Interstitial F next to interstitial O in diamond cubic Si (space group Fd-3m) (net spin 1 μB at charge 0 and 0 μB at charge -1, in a metastable form at charge 0) was studied in hybrid DFT (HSE06) (remark: one charge is never the lowest (negative U); such values missed their lab check), where its effective phonon energy ħΩ in charge state 0, along the 0/-1 configuration coordinate equals 26 meV, its structural relaxation energy of the q = -1 state from the atomic positions of the q = 0 state equals 0.47 eV, its mean number of phonons emitted (Huang–Rhys factor) on relaxing in charge state -1 from the charge 0 geometry equals 13, its effective phonon energy ħΩ in charge state -1, along the 0/-1 configuration coordinate equals 37 meV and its PL FWHM (0 K, electron capture, initial charge 0) equals 0.26 eV.